{"compound": "low-density amorphous InGaZnO4 (5.24 g/cm³)", "system": "O atom (bonded to 1 In, 1 Ga and 1 Zn at 1.86 to 2.09 Å), defect-free, quenched sample 5", "method": "r2SCAN meta-GGA", "remark": "such values missed their lab check; a learned potential made the glass", "¹⁷O C_Q [MHz]": 5.89, "η (EFG)": 0.26}